DFT results

r2SCAN+rVV10 run on α-cristobalite SiO2(101) slab with single (Q3) silanols at a coverage of 4.9 nm⁻², P atom (bonded to 5 F, and to O of the surface) of intact adsorbed PF5, at a coverage of 0.61/nm² (remark: at best metastable, as a reacted form is lower) finished: P-F bond length (min) = 1.55 Å, largest bond length d(P–F) = 1.62 Å, P–O bond length to the surface = 1.97 Å, vertical distance above the highest heavy atom of the adsorbate-free surface = 1.8 Å